Task: estimate the r²SCAN+U result for Na4CaFe4(PO4)6 in C2.
Answer: field gradient Vzz (Ca) 2.67 ×10²¹ V/m², field gradient's asymmetry (Ca) 0.77, quadrupole coupling size (Ca) 2.64 MHz and highest NQR line (Ca) 0.530 MHz